Compound, Symmetry, Case, Method, Remark, Result
CdScTeS, I4/mmm, -, r2SCAN, -, shear modulus G 19 GPa; elastic modulus 50 GPa
Mn2AlSi, I4/mmm, -, r2SCAN, -, calculated band gap 0.00 eV
TiNiAl2, Cmcm, -, r2SCAN+rVV10, -, ΔE_f -0.54 eV/atom
SrLa4Al6O16, Pm, -, r2SCAN, -, electronic part of the relative permittivity at the r²SCAN level 3.81
(101) Na2PtCuAl4Ge2 surface, P4mm, -, r2SCAN, -, specific surface energy 0.97 J/m2
Ba2CaZn2, I4/mmm, -, r2SCAN, -, cell volume per atom 35.1 A^3/atom
Sr3Sc2O5Te, P4/mmm, -, r2SCAN, -, cell volume per atom 17.3 A^3/atom
CsTh2I5, Pbcm, -, HSE06, -, calculated direct gap E_g^dir 0.65 eV
Ca2Mn2N3, C2/m, -, r2SCAN, -, ΔE_f -0.90 eV/atom
ThAg2As2, P-3m1, -, r2SCAN, -, shear modulus G 34.3 GPa; elastic modulus 91 GPa
MgBe3Te4, P-4m2, H_{i} center, "the study of a defect (r2SCAN+rVV10, against HSE06's band edges)", -, "energy of formation of the defect with the Fermi energy at the gap centre, in the growth limit that favours it 1.68 eV"
(010) V2W surface, Cmme, -, r2SCAN, -, work function φ 4.96 eV
Mo2SiS6, Aem2, -, r2SCAN+rVV10, -, bulk modulus 31 GPa
Na2BiCu4O8, Ibam, -, r2SCAN, -, ΔE_f -1.02 eV/atom
PbSn7Te8, R3m, -, r2SCAN+rVV10, -, shear modulus G 24 GPa; elastic modulus 59 GPa
RbY21Ni14Si14Cl14, R-3, -, r2SCAN+rVV10, -, shear modulus G 16 GPa; elastic modulus 38 GPa
tetragonal silicon(IV) sulfide, -, -, r2SCAN+rVV10, no self-trapped carrier was found, energy gain upon hole self-trapping 0.00 eV
Ti2FeCo, Fm-3m, (111) surface, r2SCAN, -, work function φ 3.76 eV
Nd2Ru5B4, Fmmm, -, r2SCAN, 4f moments left out, net magnetic moment μ 0.00 Bohr magnetons per atom
MgZn3O4, Pmc21, -, r2SCANh, -, ΔE_f -1.97 eV/atom
BiMg2InO6, R3, "ion: Cu, by: interstitial, directions: 1", "HSE06 (on a learned potential's structures, which DFT didn't relax again where its forces were small, with any size correction from that potential's own relaxations, and in HSE06's lattice)", -, HSE06 migration barrier of interstitial Cu along the lowest-energy path 1.42 eV
HgCd3In8Se16, P-4, -, r2SCAN+rVV10, -, bulk modulus 34 GPa
Y3RhSb3, P3m1, -, PBEsol, -, ΔE_f -1.08 eV/atom
MgGa3SnP5, P1, -, "the study of doping limits (r2SCAN, against HSE06's band edges)", -, p-type Fermi-level pinning energy above the valence-band maximum 0.80 eV; n-type doping limit below the conduction band minimum 0.86 eV; doping limit (lesser of n-type and p-type) 0.80 eV